| formula | space group | system | method | remark | result |
|---|---|---|---|---|---|
| layer of F adatoms on the Al-terminated (110) surface of Al₃Ti | - | slab cell with a surface area of 1.4 nm² | rev-vdW-DF2 | the surface itself rearranges; lies above a mixture of thinner and denser layers in rev-vdW-DF2 | WF at 6.4 per nm² 4.56 eV; mean net charge per adsorbate from Bader analysis, coverage 6.4 per nm² -0.95 e; WF at 8.6 per nm² 4.51 eV; mean net charge per adsorbate from Bader analysis, coverage 8.6 per nm² -0.95 e; WF at 10.7 per nm² 4.51 eV; mean net charge per adsorbate from Bader analysis, coverage 10.7 per nm² -0.94 e |
| Ru(0001) (clean surface) | - | reaction Hf(NMe2)4 → Hf(NMe2)3* + NMe2* (Hf(NMe2)4 = tetrakis(dimethylamido)hafnium) at a full inhibitor layer of butylphosphonic acid (bound by BuPO3H2 → PC4H10O3* + ½ H2; 5.7 per nm²), less one molecule per cell,, in-plane cell area 1.57 nm² | optB88-vdW//r2SCAN+rVV10 | not checked against measurements; a surface atom is drawn up, over an unknown barrier; from a constrained structure, not a true saddle; the reference layer relaxed to a lower form | apparent barrier (transition state vs. separated reactants) 5.58 eV; E_a from the adsorbed state 6.43 eV; change in transition-state energy on inhibition, inhibited minus uninhibited, most favourable site on each surface 8.14 eV |
| ZnInGaO4 | R3m | Ag on Zn's site | DD-RSH-CAM | - | Ag–O nearest-neighbour bond length for charge +1 2.08 Å; magnitude of the Ag displacement from its lattice site for defect charge +1 0.15 Å; Ag–O nearest-neighbour bond length for charge 0 2.08 Å; magnitude of the Ag displacement from its lattice site for defect charge 0 0.08 Å; Ag–O nearest-neighbour bond length for charge -1 2.17 Å; magnitude of the Ag displacement from its lattice site for defect charge -1 0.15 Å |
| the reaction MoOCl* → MoCl* + O* on Mo(321) | - | - | RPBE//rev-vdW-DF2 | - | forward barrier E_a,fwd, referenced to the adsorbed reactant 0.55 eV |
| amorphous TiO₂ with 4.1×10¹⁴ OH/cm² | - | MoO2Cl2 adsorbed on a full inhibitor layer of (dimethylamino)trimethylsilane (bound by SiMe3(NMe2) + H* → SiC3H9* + C2H7N; 3.4 per nm²), in-plane cell area 1.46 nm² | ωB97M-V//r2SCAN+rVV10 | not checked against measurements; one patch of a glass that a learned potential made | molecular adsorption energy (negative if bound) -0.48 eV |
| gas-phase reaction Ta(NMe2)3 → Ta(NMe2)2 + NMe2 | - | - | CCSD(T)//PBE0-D3(BJ) | not checked against measurements | bond strength as the dissociation enthalpy at T = 298 K 367.8 kJ mol⁻¹ |
| cubic BaPdSi | P2₁3, no. 198 | cell and coordinates from the r²SCAN meta-GGA | r2SCAN + spin-orbit coupling + Boltzmann transport with a constant relaxation time | the same calculation in r2SCAN missed its lab check on Hall coefficients for a constant mean free path | ordinary R_H (295 K, B → 0) 12.4 ×10⁻¹⁰ m³/C |
| Pt(CH₂CHCH)(a) → Pt(a) + CH₂CHCH(a) on the Si-terminated PtSi(011) slab (bulk axes b < a < c) | - | - | RPBE//rev-vdW-DF2 | this method puts whole depositions too far uphill | ΔE_r (each adsorbed species calculated separately) -0.09 eV |